First-principles data

monoclinic PbSnSeTe (No. 10), S on the Te site (next to 2 Pb and 4 Sn), dopant: S, 6.25%
functional: HSE06 hybrid DFT
calculated energy separation between the highest filled and lowest empty states: 0.174 eV

rhombohedral Sb<sub>4</sub>Te<sub>3</sub> (No. 166), Se on the Te site (3-fold site), dopant: Se, 16.7%
functional: r2SCAN meta-GGA
calculated energy separation between the highest filled and lowest empty states: 0.107 eV